Simulation summary

## VTeI [P21/m], sheet, 1 layer
rev-vdW-DF2 results
electron affinity (EA): 4.55 eV

## WMoS2Se2 [P2/m], free-standing 2D crystal, 3 layers
optB86b-vdW results
remark: doubtful
electron affinity (EA): 4.60 eV

## WMoS4 (tungsten molybdenum sulfide) [Cm], free-standing 2D crystal, 1 layer
HSE06+D3 results
electron affinity (EA): 3.90 eV

## Tl2S2Te [Cmc21], (110) surface, 17.8 Å film
mTASK results
electron affinity (EA): 2.45 eV

## ZrPtSe4 (zirconium platinum selenide) [C2/m], free-standing 2D crystal, 1 layer
r²SCAN+D3(BJ) results
electron affinity (EA): 4.64 eV

## W2Mo3Se10 (tungsten molybdenum selenide), free-standing 2D crystal
r²SCAN results
electron affinity (EA): 3.92 eV

## Sr2ZnPBi [P21/m], (010) surface, 8.9 Å film
r²SCAN results
electron affinity (EA): 2.98 eV

## Tl2MnSnCl6 [R-3], (11-20) surface, 14.8 Å film
HSE results
remark: not the ground state
electron affinity (EA): 2.85 eV

## Fr4RbBr5 (francium rubidium bromide) [Immm], (010) slab, 10.9 Å film
optPBE-vdW results
electron affinity (EA): 2.08 eV

## Ba4Bi2S (barium bismuth sulfide) [C2/m], (010) slab, 9.6 Å film
WC results
electron affinity (EA): 1.02 eV

## VSn2S5Se [Cm], free-standing 2D crystal, 1 layer
r²SCAN+D3(BJ) results
remark: doubtful
electron affinity (EA): 6.21 eV

## Cs2NaVO4 (cesium sodium vanadium oxide) [P2_1/m], (010) slab, 12.3 Å film
GGA-PBEsol results
electron affinity (EA): 1.51 eV

## Cd2Hg2STe3 [Cm], (010) slab, 11.2 Å film
HSE results
electron affinity (EA): 4.28 eV

## SnO2 [Pnma], (001) surface, 16.9 Å film
GGA-PBEsol results
electron affinity (EA): 6.69 eV
measured: SnO2 (rutile, P42/mnm): electron affinity = 4.5 eV (approximate, from conduction band minimum versus vacuum)

## SrSiAs2, (110) film, about 10 Å thick (on the ordered crystal's own axes), with Bi for the outermost As
HLE16 results
electron affinity (EA): 3.96 eV

## SrSn2Se3 (strontium tin selenide), (010) surface slab, about 11 Å thick (on the ordered crystal's own axes), with Te for the outermost Se
optB88-vdW results
electron affinity (EA): 3.93 eV